crystal, symmetry, system, theory, result
rhombohedral V₃Ru₃Ga₂, R3m, "(112̄0) slab, 6.3 Å thick", DFT-r2SCAN, E_surf 2.41 J/m^2
Sc5Pd4Al, -, "(101) film, about 10 Å thick ({510} on the underlying cubic axes)", DFT-HSE06, D(E) averaged from about 0.2 eV below to about 0.2 eV above EF 0.517 states/eV per atom
monoclinic Ba₂Ir₃O₈, C2/m, "(1 1 0) slab, 16.7 Å thick", DFT-r2SCAN, computed energy band gap 0.00 eV
monoclinic MnCr₂Co₆Ge₃, C2/m, -, DFT-PBEsol, average distance between Mn and its 14 nearest neighbours 2.626 angstrom; average distance between Cr and its 14 nearest neighbours 2.624 angstrom